DFT results

compound; space group; method; result
AgAuPdSn2; P3m1, no. 156; OFR2; volume 20 Å^3/atom
Al2Mn; P4/mmm, no. 123; DFT-r2SCAN; "electronic DOS in a window of about ±0.2 eV centered on the Fermi energy 0.439 states/eV per atom; mean carrier speed at the Fermi energy 5.072 10⁵ m/s; electron spin polarization in an energy window around E_F -25.64 %; G_VRH 71.37 GPa; Young's modulus E in the Hill approximation 169.4 GPa; C11 220.7 GPa"
BaCdClP; R3m, no. 160; DFT-r2SCAN; E_f -1.4 eV/atom
FeNi4Pd2Pt; Pmmm, no. 47; DFT-HSE06; "electronic DOS in a window of about ±0.2 eV centered on the Fermi energy 0.327 states/eV per atom; electron spin polarization in an energy window around E_F -32.59 %; max. atomic spin moment m_s 3.643 Bohr magnetons"